1. titanium(IV) oxybromide (Imm2): HSE06 computed bandgap 2.64 eV
2. Sc₄O₄SeS (P2/m): DD-r²SCANH with spin-orbit coupling computed bandgap 2.87 eV
3. HgGaIO6 (P312): HSE06 computed bandgap 1.97 eV
4. Sn₁₇CoSe₃₅F (Cm): LDA computed bandgap 0.23 eV
5. BeCa₂As₂ (Ibam): HSE06 computed bandgap 1.27 eV
6. TlRuAc₂ (P4/mmm): r²SCAN+rVV10 computed bandgap 0.00 eV
7. Tc₂NbAs (Fm3̄m): r2SCAN computed bandgap 0.00 eV
8. Al₇Cu₁₆Ca₆ (Fm3̄m): r2SCAN computed bandgap 0.00 eV